DFT results

## Ca1 Li2 Se4 Si1 (I-4, No. 82)
PBEsol results
lowest zone-centre optic mode frequency (negative when imaginary): 49.90 1/cm
mean electronic dielectric constant ε_∞: 4.728
long-wavelength index of refraction (isotropic average): 2.174
extraordinary minus ordinary refractive index: 0.029

## Ni1 Si2 Y1 (Amm2, No. 38)
vdW-DF3-opt1 results
electronic density of states near the Fermi level (within about 0.2 eV): 0.514 states/eV per atom
average electron speed at the Fermi level: 3.529 10⁵ m/s